Calculated properties

ωB97M-V/SMD//B3LYP-D4 run on the intermediate in the aqueous oxidation of the Si-Si bond of Si(SiH3)(OH)2-SiH3 (a cluster model of silicon) by H2O2 with HCl, 3 further explicit waters, etchant at 1 mol/L, its parts already together, multistep oxidation; at this point: adduct finished: Si-Si Wiberg bond order (bond to the leaving group) = 0.92, intrinsic atomic orbital charge on the central Si = 1.04 e, intrinsic atomic orbital charge on the leaving Si = 0.33 e
ωB97M-V/SMD//B3LYP-D4 run on first transition state in the aqueous cleavage of the Si-Si bond of SiH2(OH)-SiH2OH (a cluster model of silicon) by F⁻, 3 further explicit waters, etchant at 1 mol/L, associative path; at this point: Si-F forms finished: Si-Si Wiberg bond order (bond to the leaving group) = 0.92, intrinsic atomic orbital charge on the central Si = 0.86 e, intrinsic atomic orbital charge on the leaving Si = 0.78 e, Si-F Wiberg bond order (forming bond) = 0.18
ωB97M-V/SMD//B3LYP-D4 run on first transition state in the aqueous oxidation of the Si-Si bond of Si(SiH3)(OH)2-SiH3 (a cluster model of silicon) by H2O2 with HCl, 3 further explicit waters, etchant at 1 mol/L, its parts already together, multistep oxidation; at this point: Si-O forms and H transfer finished: Si-Si Wiberg bond order (bond to the leaving group) = 0.93, intrinsic atomic orbital charge on the central Si = 1.03 e, intrinsic atomic orbital charge on the leaving Si = 0.35 e, Si-O Wiberg bond order (forming bond) = 0.42
ωB97M-V/SMD//B3LYP-D4 run on first transition state in the aqueous cleavage of the Si-Si bond of Si(OH)F-Si on an edge of a ten-atom cage cut from silicon and capped with H, as on a (100) face (a cluster model of silicon) by HF, 3 further explicit waters, etchant at 1 mol/L, associative path; at this point: Si-F forms and 2 H transfers finished: Si-Si Wiberg bond order (bond to the leaving group) = 0.91, intrinsic atomic orbital charge on the central Si = 1.17 e, intrinsic atomic orbital charge on the leaving Si = -0.02 e, Si-F Wiberg bond order (forming bond) = 0.18
ωB97M-V/SMD//B3LYP-D4 run on the second transition state in the aqueous cleavage of the Si-Si bond of SiH2F-SiH3 (a cluster model of silicon) by F⁻, 3 further explicit waters, etchant at 1 mol/L, associative path; at this point: Si-Si breaks finished: Si-Si Wiberg bond order (bond to the leaving group) = 0.14, intrinsic atomic orbital charge on the central Si = 1.44 e, intrinsic atomic orbital charge on the leaving Si = -0.28 e
ωB97M-V/SMD//B3LYP-D4 run on second intermediate in the aqueous cleavage of the Si-Si bond of SiF-Si at a corner of a ten-atom cage cut from silicon and capped with H, as on a (111) face (a cluster model of silicon) by HF, 3 further explicit waters, etchant at 1 mol/L, associative path; at this point: with the bond broken and a new group on the center finished: Si-Si Wiberg bond order (bond to the leaving group) = 0.04, intrinsic atomic orbital charge on the central Si = 1.13 e, intrinsic atomic orbital charge on the leaving Si = -0.23 e
ωB97M-V/SMD//B3LYP-D4 run on first intermediate in the aqueous cleavage of the Si-Si bond of SiH2(OH)-Si(SiH3)3 (a cluster model of silicon) by HF, 3 further explicit waters, etchant at 1 mol/L, associative path; at this point: adduct finished: Si-Si Wiberg bond order (bond to the leaving group) = 0.89, intrinsic atomic orbital charge on the central Si = 1.01 e, intrinsic atomic orbital charge on the leaving Si = -0.24 e, Si-F Wiberg bond order (new bond) = 0.36
ωB97M-V/SMD//B3LYP-D4 run on first transition state in the aqueous cleavage of the Si-Si bond of Si(GeH3)(SiH3)(OH)-SiH3 (a cluster model of SiGe) by HF, 3 further explicit waters, etchant at 1 mol/L, associative path; at this point: Si-F forms and 2 H transfers finished: Si-Si Wiberg bond order (bond to the leaving group) = 0.94, intrinsic atomic orbital charge on the central Si = 0.76 e, intrinsic atomic orbital charge on the leaving Si = 0.35 e, Si-F Wiberg bond order (forming bond) = 0.31
ωB97M-V/SMD//B3LYP-D4 run on first transition state in the aqueous oxidation of the Si-Si bond of SiH(OH)2-SiH3 (a cluster model of silicon) by HO2⁻, 3 further explicit waters, etchant at 1 mol/L, multistep oxidation; at this point: Si-O forms finished: Si-Si Wiberg bond order (bond to the leaving group) = 0.89, intrinsic atomic orbital charge on the central Si = 1.23 e, intrinsic atomic orbital charge on the leaving Si = 0.28 e, Si-O Wiberg bond order (forming bond) = 0.23
ωB97M-V/SMD//B3LYP-D4 run on first intermediate in the aqueous cleavage of the Si-Si bond of SiH-Si across the dimer of a nine-atom cage cut from Si(100) and capped with H (a cluster model of silicon) by HF2⁻, 3 further explicit waters, etchant at 1 mol/L, associative path; at this point: adduct finished: Si-Si Wiberg bond order (bond to the leaving group) = 0.94, intrinsic atomic orbital charge on the central Si = 0.37 e, intrinsic atomic orbital charge on the leaving Si = 0.04 e, Si-F Wiberg bond order (new bond) = 0.26
ωB97M-V/SMD//B3LYP-D4 run on second transition state in the aqueous cleavage of the Si-Si bond of Si(SiH3)(OH)2-SiH3 (a cluster model of silicon) by two HF, 3 further explicit waters, etchant at 1 mol/L, its parts already together, associative path; at this point: Si-Si breaks and 3 H transfers finished: Si-Si Wiberg bond order (bond to the leaving group) = 0.07, intrinsic atomic orbital charge on the central Si = 1.56 e, intrinsic atomic orbital charge on the leaving Si = -0.28 e
ωB97M-V/SMD//B3LYP-D4 run on first intermediate in the aqueous cleavage of the Si-Si bond of SiH2(OH)-SiH2OH (a cluster model of silicon) by HF2⁻, 3 further explicit waters, etchant at 1 mol/L, associative path; at this point: adduct finished: Si-Si Wiberg bond order (bond to the leaving group) = 0.92, intrinsic atomic orbital charge on the central Si = 0.83 e, intrinsic atomic orbital charge on the leaving Si = 0.80 e, Si-F Wiberg bond order (new bond) = 0.38
ωB97M-V/SMD//B3LYP-D4 run on intermediate in the aqueous cleavage of the Si-Si bond of SiH(GeH3)(SiH3)-SiH3 (a cluster model of SiGe) by HF2⁻, 3 further explicit waters, etchant at 1 mol/L, associative path; at this point: adduct finished: Si-Si Wiberg bond order (bond to the leaving group) = 0.97, intrinsic atomic orbital charge on the central Si = 0.43 e, intrinsic atomic orbital charge on the leaving Si = 0.35 e, Si-F Wiberg bond order (new bond) = 0.30
ωB97M-V/SMD//B3LYP-D4 run on first transition state in the aqueous cleavage of the Si-Si bond of Si(SiH3)3-SiH3 (a cluster model of silicon) by OH⁻, 3 further explicit waters, etchant at 1 mol/L, direct path with no adduct; at this point: Si-O forms, Si-Si breaks and H transfer finished: Si-Si Wiberg bond order (bond to the leaving group) = 0.88, intrinsic atomic orbital charge on the central Si = 0.01 e, intrinsic atomic orbital charge on the leaving Si = 0.25 e, Si-O Wiberg bond order (forming bond) = 0.15
ωB97M-V/SMD//B3LYP-D4 run on intermediate in the aqueous cleavage of the Si-Si bond of SiH-Si at a corner of a ten-atom cage cut from silicon and capped with H, as on a (111) face (a cluster model of silicon) by OH⁻, 3 further explicit waters, etchant at 1 mol/L, direct path with no adduct; at this point: with the bond broken and a new group on the center finished: Si-Si Wiberg bond order (bond to the leaving group) = 0.36, intrinsic atomic orbital charge on the central Si = 0.58 e, intrinsic atomic orbital charge on the leaving Si = -0.17 e, Si-O Wiberg bond order (new bond) = 0.56
ωB97M-V/SMD//B3LYP-D4 run on the third transition state in the aqueous cleavage of the Si-Si bond of SiH2-Si on an edge of a ten-atom cage cut from silicon and capped with H, as on a (100) face (a cluster model of silicon) by HF2⁻, 3 further explicit waters, etchant at 1 mol/L, associative path; at this point: H transfer finished: Si-Si Wiberg bond order (bond to the leaving group) = 0.04, intrinsic atomic orbital charge on the central Si = 0.88 e, intrinsic atomic orbital charge on the leaving Si = -0.12 e
ωB97M-V/SMD//B3LYP-D4 run on the first intermediate in the aqueous cleavage of the Si-Si bond of Si(SiH3)2(OH)-SiH3 (a cluster model of silicon) by F⁻, 6 further explicit waters, etchant at 1 mol/L, associative path; at this point: adduct finished: Si-Si Wiberg bond order (bond to the leaving group) = 0.80, intrinsic atomic orbital charge on the central Si = 0.74 e, intrinsic atomic orbital charge on the leaving Si = 0.15 e, Si-F Wiberg bond order (new bond) = 0.33
ωB97M-V/SMD//B3LYP-D4 run on second transition state in the aqueous oxidation of the Si-Si bond of SiH(OH)2-SiH3 (a cluster model of silicon) by H2O2, 3 further explicit waters, etchant at 1 mol/L, multistep oxidation; at this point: Si-O forms, Si-Si breaks, O-O breaks and 2 H transfers finished: Si-Si Wiberg bond order (bond to the leaving group) = 0.70, intrinsic atomic orbital charge on the central Si = 1.33 e, intrinsic atomic orbital charge on the leaving Si = 0.34 e
ωB97M-V/SMD//B3LYP-D4 run on first transition state in the aqueous oxidation of the Si-Si bond of SiH(OH)-SiH2 in the ring SiH(OH)(SiH2)3 (a cluster model of amorphous silicon) by peracetic acid, 3 further explicit waters, etchant at 1 mol/L, multistep oxidation; at this point: Si-O forms and H transfer finished: Si-Si Wiberg bond order (bond to the leaving group) = 0.92, intrinsic atomic orbital charge on the central Si = 0.79 e, intrinsic atomic orbital charge on the leaving Si = 0.15 e, Si-O Wiberg bond order (forming bond) = 0.23
ωB97M-V/SMD//B3LYP-D4 run on second transition state in the aqueous cleavage of the Si-Si bond of Si(SiH3)(SnH3)(OH)-SiH3 (a cluster model of SiGeSn) by HF, 3 further explicit waters, etchant at 1 mol/L, associative path; at this point: Si-Si breaks and 2 H transfers (remark: a structure keeps a stray imaginary mode) finished: Si-Si Wiberg bond order (bond to the leaving group) = 0.09, intrinsic atomic orbital charge on the central Si = 1.03 e, intrinsic atomic orbital charge on the leaving Si = -0.25 e
ωB97M-V/SMD//B3LYP-D4 run on transition state in the aqueous cleavage of the Si-Si bond of SiH2(OH)-SiH2BH3⁻ (a cluster model of boron-doped silicon) by water, 3 further explicit waters, in pure water, direct path with no adduct; at this point: Si-O forms, Si-Si breaks and 4 H transfers finished: Si-Si Wiberg bond order (bond to the leaving group) = 0.31, intrinsic atomic orbital charge on the central Si = 1.22 e, intrinsic atomic orbital charge on the leaving Si = -0.22 e, Si-O Wiberg bond order (forming bond) = 0.69
ωB97M-V/SMD//B3LYP-D4 run on second transition state in the aqueous oxidation of the Si-Si bond of Si(OSiH3)2(SiH3)-SiH3 (a cluster model of silicon under its native oxide) by peracetic acid, 3 further explicit waters, etchant at 1 mol/L, multistep oxidation; at this point: Si-O forms, Si-Si breaks and O-O breaks finished: Si-Si Wiberg bond order (bond to the leaving group) = 0.73, intrinsic atomic orbital charge on the central Si = 1.16 e, intrinsic atomic orbital charge on the leaving Si = 0.33 e
ωB97M-V/SMD//B3LYP-D4 run on first transition state in the aqueous cleavage of the Si-Si bond of SiH2(OH)-SiH3 (a cluster model of silicon) by HF2⁻, 3 further explicit waters, etchant at 1 mol/L, associative path; at this point: Si-F forms finished: Si-Si Wiberg bond order (bond to the leaving group) = 0.96, intrinsic atomic orbital charge on the central Si = 0.89 e, intrinsic atomic orbital charge on the leaving Si = 0.35 e, Si-F Wiberg bond order (forming bond) = 0.16
ωB97M-V/SMD//B3LYP-D4 run on first intermediate in the aqueous cleavage of the Si-Si bond of Si(OH)3-SiH3 (a cluster model of silicon) by F⁻ with NH4⁺, 3 further explicit waters, etchant at 1 mol/L, its parts already together, associative path; at this point: adduct finished: Si-Si Wiberg bond order (bond to the leaving group) = 0.86, intrinsic atomic orbital charge on the central Si = 1.56 e, intrinsic atomic orbital charge on the leaving Si = 0.25 e, Si-F Wiberg bond order (new bond) = 0.43